First-principles data

a shorted capacitor of wurtzite AlN (0001) between Pt(111) electrodes, 8 cation planes thick, fcc Pt strained to fit the film, abrupt single-domain model, with 1/3 H added for each outermost cation at its top interface, polarized away from the top interface by LDA on r2SCAN+rVV10 geometries (remark: not checked against measurements; an electrode reconstructed; an electrode reconstructed in the reference capacitor; includes any change in the interface's reconstruction) => energy change from the stoichiometric interface (relative to H2 at 0 K, uncorrected) -0.80 eV per H added
short-circuited W(110)/Pca2_1-HfO₂(001)/W(110) heterostructure, 8 cation planes thick, bcc W strained to fit the film, abrupt single-domain model, polarization counted from cubic fluorite, with 1/2 H added for each outermost cation at its top interface, polarized away from the top interface by PBEsol on r2SCAN+rVV10 geometries (remark: not checked against measurements; includes any change in the interface's reconstruction) => energy change from the stoichiometric interface (relative to H2 at 0 K, uncorrected) -0.53 eV per H added